ordered In0.5Ga0.5AuS3 (P1, #1) by PBE (remark: doubtful: it includes the strain energy of another functional's geometry) -> energy of mixing ΔE_mix (reference states: InAuS3 and GaAuS3, both in space group Cc) -1.213 meV per atom